Computed values

compound	symmetry	functional	lowest ω$_{opt}$(Γ) (< 0 if imaginary) [cm-1]
tetragonal Ag$_{3}$Au$_{4}$	I4/mmm, No. 139	DFT-PBEsol	37.91